Computed values

Within HISS, nitrogen on the oxygen site with added hydrogen near the interface of a-Al2O3 on a-InGaZnO4 (in the amorphous InGaZnO4, 6.5 Å away from interface 1) (remark: one site in one model; shallow levels aren't counted; the passivant doesn't stay bonded at the defect; includes a wider rearrangement of the stack; a more oxidized form may be more stable; its depth differs with its charge) is found to have a stable charge state at the VBM of amorphous InGaZnO4 of 6 e and a q(EF = E_CBM), a-InGaZnO4 of 0.00 e.
an O vacancy with added H and F near the interface of amorphous SiO2 on amorphous InGaZnO4 (1.2 Å into the amorphous InGaZnO4 from interface 2) was studied in HISS (remark: one site in one model; shallow levels aren't counted), where its stable charge state at the VBM of amorphous InGaZnO4 equals 2 e and its q(EF = E_CBM), a-InGaZnO4 equals 0.00 e.
Within TASK, C on O's site with added H near the interface of amorphous HfO2 on amorphous InGaZnO4 (6.7 Å into the amorphous InGaZnO4 from interface 1) (remark: one site in one model; shallow levels aren't counted; the passivant doesn't stay bonded at the defect; a nearby site is lower; a lower state of another sort isn't counted; includes a wider rearrangement of the stack) is found to have a stable charge state at the VBM of amorphous InGaZnO4 of 7 e and a q(EF = E_CBM), a-InGaZnO4 of -1 e.